Task: estimate the r²SCAN result for Nb on Pb's site in tetragonal PbTiO3 (space group P4mm).
Answer: distance from the Nb atom to its nearest neighbour, O (charge +3) 2.06 Å, displacement of the Nb atom from the lattice site (charge +3) 0.32 Å, distance from the Nb atom to its nearest neighbour, O (charge +2) 2.14 Å and displacement of the Nb atom from the lattice site (charge +2) 0.29 Å

Task: estimate the DD-RSH-CAM result for Nb_Ta in LiNbO3-type LiTaO₃.
Answer: distance from the Nb atom to its nearest neighbour, O (charge +4) 1.79 Å, displacement of the Nb atom from the lattice site (charge +4) 0.64 Å, distance from the Nb atom to its nearest neighbour, O (charge +3) 1.81 Å, displacement of the Nb atom from the lattice site (charge +3) 0.43 Å, distance from the Nb atom to its nearest neighbour, O (charge 0) 1.87 Å and displacement of the Nb atom from the lattice site (charge 0) 0.02 Å